- La2NiPtO6 (space group P21/c): DFT (PBE) theoretical electronic band gap 0.77 eV
- RbBeSbF6 (space group P21): an optimally tuned hybrid with spin-orbit coupling theoretical electronic band gap 9.39 eV
- strontium aluminum tin hydride (SrAlSnH) (space group #156): evGW0 theoretical electronic band gap 1.16 eV
- LiCuSbO₄ (space group #74): HSE06 hybrid DFT theoretical electronic band gap 3.34 eV
- silver manganese oxide (Ag₃MnO₄) (space group #218): DFT (PBE) theoretical electronic band gap 0.15 eV
- MgAl2C3 (space group P-3m1): HSE06 hybrid DFT theoretical electronic band gap 1.59 eV
- rubidium sodium bismuth chloride (Rb₂NaBiCl₆) (space group #225): HSEsol theoretical electronic band gap 4.62 eV
- potassium silver telluride (KAgTe) (space group #129): DD-r2SCANH with spin-orbit coupling theoretical electronic band gap 1.94 eV
- perovskite cesium cadmium fluoride: HSE06 hybrid DFT theoretical electronic band gap 5.37 eV
- hafnium copper antimonide (Hf₂CuSb₃) (space group #115): r2SCAN meta-GGA theoretical electronic band gap 0.00 eV
- RbPF₆ (rubidium hexafluorophosphate) (space group #186): an optimally tuned hybrid with spin-orbit coupling theoretical electronic band gap 14.55 eV
- LiSrAs (space group P213): HSE06 hybrid DFT theoretical electronic band gap 1.82 eV